| compound | space group | system | theory | remark | result | measured |
|---|---|---|---|---|---|---|
| AlZr2C MAX phase | P6_3/mmc, hexagonal | neutral Al_Zr, 32-atom cell | LAK | - | DOS within ~0.4 eV of EF 0.324 states/eV per atom | - |
| HfZr4Se10 | R-3m | neutral Se vacancy (site 5 of 5), 45-atom cell | r²SCAN | - | DOS within ~0.4 eV of EF 0.314 states/eV per atom | - |
| face-centered cubic platinum | - | - | optB88-vdW | - | DOS within ~0.4 eV of EF 1.570 states/eV per atom; orientationally averaged unscreened plasma frequency 8.359 eV; direction-averaged resistivity scaling figure of merit (ρ0λ) 3.648 10⁻¹⁶ Ω m² | plasma energy = 6.6 eV (300 K, infrared Drude fit) |
| NbMo3S8 | Pmm2 | - | GFN1-xTB (tight binding) | doubtful: it relaxed to a cell whose proportions differ from the given one's by over 8% | DOS within ~0.4 eV of EF 0.314 states/eV per atom | - |